Calculated properties

With DFT-LDA, we obtain for the (110) surface plane of MoNb2Ti in Fm-3m, No. 225 (6.8 Å film) (remark: doubtful: it includes the strain energy of another functional's geometry) a surface energy of 2.49 J/m2. Calculations on Rh3Nb2Mg in P4/mmm, No. 123 with HISS yield a calculated band gap of 0.00 eV. With rMS-RPBEl, we obtain for MgRh4Se8 in F-43m (remark: doubtful: it includes the strain energy of another functional's geometry) a formation energy of -0.42 eV/atom. With WC, we obtain for Bi3Sr2Ba2LiO12 in Fmmm, No. 69 (remark: doubtful: it includes the strain energy of another functional's geometry) a formation energy of -1.82 eV/atom.